formula & case & functional & remark & result \\
\hline
V_O with added N near the a-Al$_2$O$_3$/a-InGaZnO$_4$ interface & 2.0 Å into the a-Al$_2$O$_3$ from interface 1 & HISS & one site in one model; a metastable level in HSE06; the defect moves or rebonds away from this site; includes a wider rearrangement of the stack; an unsure charge correction; the same calculation in HSE06 missed its lab check & E$_t$ − E$_v$ (+4/+3), a-InGaZnO$_4$ 3.22 eV \\
near-interfacial V_O in an amorphous SiO$_2$/InGaZnO$_4$ bilayer, both layers amorphous & 1.5 Å into the a-SiO$_2$ from interface 2 & DFT-HSE06 & one site in one model; one charge is only metastable; includes a wider rearrangement of the stack; the carrier is trapped on other atoms nearby; this method missed its lab check & E$_t$ − E$_v$ (+1/0), a-InGaZnO$_4$ 2.90 eV \\
O-site C with added H close to the a-HfO$_2$/a-InGaZnO$_4$ interface & 6.7 Å into the a-InGaZnO$_4$ from interface 1 & DFT-HSE06 & one site in one model; a metastable level; the glass itself may hold the carrier; this method missed its lab check & E$_t$ − E$_v$ (0/-1), a-InGaZnO$_4$ 1.86 eV \\